Computed values

1. MnPtSe4 (C2/m): r2SCAN+rVV10 logarithmic volume derivative of the magnetic moment 0.02, bulk modulus under hydrostatic loading 24.8 GPa
2. Co4AuAl5 (#123): r2SCAN logarithmic volume derivative of the magnetic moment 2.90, bulk modulus under hydrostatic loading 168 GPa